{"formula": "WVS4", "sg": "#187", "xc": "DFT-LDA", "near-Fermi-level density of states (DOS, window half-width ≈ 0.2 eV) [states/eV per atom]": 0.511, "degree of spin polarisation around EF [%]": -7.81, "highest spin magnetic moment among all atomic sites [Bohr magnetons]": 0.155}
{"formula": "CdSn2CuO4", "sg": "#25", "case": "external pressure of 6 GPa", "xc": "r²SCAN+D3(BJ)", "near-Fermi-level density of states (DOS, window half-width ≈ 0.2 eV) [states/eV per atom]": 0.413}
{"formula": "copper(II) selenide (CuSe)", "sg": "#131", "xc": "r2SCAN meta-GGA", "near-Fermi-level density of states (DOS, window half-width ≈ 0.2 eV) [states/eV per atom]": 0.339, "average Fermi velocity [10⁵ m/s]": 7.594}
{"formula": "niobium dioxide (NbO2)", "sg": "#141", "xc": "TPSS", "near-Fermi-level density of states (DOS, window half-width ≈ 0.2 eV) [states/eV per atom]": 0.241}
{"formula": "L12 HfRh3", "case": "-1.2% isotropic strain within the (001) plane", "xc": "AM05", "near-Fermi-level density of states (DOS, window half-width ≈ 0.2 eV) [states/eV per atom]": 0.877, "average Fermi velocity [10⁵ m/s]": 4.368, "strain energy Es [meV per atom]": 5.047, "average in-plane stress (tensile positive) [GPa]": -4.612}
{"formula": "Si7C", "sg": "#215", "case": "-1.6% isotropic strain within the (111) plane", "xc": "optB88-vdW", "near-Fermi-level density of states (DOS, window half-width ≈ 0.2 eV) [states/eV per atom]": 0.044}
{"formula": "BaGa2Al2", "sg": "#12", "xc": "GGA-PBE", "remark": "doubtful", "near-Fermi-level density of states (DOS, window half-width ≈ 0.2 eV) [states/eV per atom]": 0.285}
{"formula": "VPtS4", "sg": "#164", "case": "with the lattice vectors of SnPtS4", "xc": "GGA-PBEsol", "near-Fermi-level density of states (DOS, window half-width ≈ 0.2 eV) [states/eV per atom]": 0.559, "degree of spin polarisation around EF [%]": 77.48, "highest spin magnetic moment among all atomic sites [Bohr magnetons]": 1.629}
{"formula": "HfTi3Si2Ge2", "sg": "#6", "case": "[100] axis strained uniaxially by -3.6%", "xc": "GGA-PBEsol", "near-Fermi-level density of states (DOS, window half-width ≈ 0.2 eV) [states/eV per atom]": 0.292}
{"formula": "SnHg2Se2Te", "sg": "#71", "xc": "GGA-PBEsol", "near-Fermi-level density of states (DOS, window half-width ≈ 0.2 eV) [states/eV per atom]": 0.259}
{"formula": "TaMo2WAs6", "sg": "#8", "case": "[010] axis strained uniaxially by +3%", "xc": "revPBE", "near-Fermi-level density of states (DOS, window half-width ≈ 0.2 eV) [states/eV per atom]": 0.407}
{"formula": "CsCl-type MgAu", "xc": "r2SCAN meta-GGA", "near-Fermi-level density of states (DOS, window half-width ≈ 0.2 eV) [states/eV per atom]": 0.258, "average Fermi velocity [10⁵ m/s]": 13.66, "intraband plasma frequency ωp (isotropic average) [eV]": 9.007, "direction-averaged ρλ [10⁻¹⁶ Ω m²]": 8.818}